With MACE-MPA-0 (machine-learned potential), we obtain for TiFeCoGa (F-43m) a compression modulus of 183 GPa. Calculations on K2Sn2O5 (No. 12) with PBEsol yield an atomic volume of 17.8 Å³ per atom.